DFT results

When a (100)-oriented Ni$_3$CaSb$_2$ surface in C2/m, #12 (21.3 Å film) is calculated with hybrid DFT (HSE06), the DOS near E$_F$ (about ±0.2 eV) is 0.456 states/eV per atom.
We ran DFT (PBEsol) on a thin film exposing the (0001) face of AgRu$_2$Y$_4$ (about 8 Å thick (on the ordered crystal's own axes), with Er for the outermost Y) and found that its computed band gap E$_g$ is 0.00 eV.